Q: What does DFT (r2SCAN) give for the recoil ejection of Al from the surface of initially clean Al(110) with 6.7 Br atoms added per nm² (kick along the outward normal to the Al atom, which has 7 Al-Al and 2 Al-Br bonds to the surface and lies 2.24 Å below the highest atom, 0.90 nm² cell at 0 K)?
A: The mean length of its Al–Al bonds with the surface prior to the kick is 2.85 Å, the mean length of its Al-Br bonds to the surface before the kick is 2.65 Å, the atoms-in-molecules (AIM) charge on the kicked Al before the impulse is 0.60 e, the mean Bader charge on the bonded Al neighbors before the kick is 0.14 e and the mean Bader charge on the bonded Br neighbors before the kick is -0.79 e.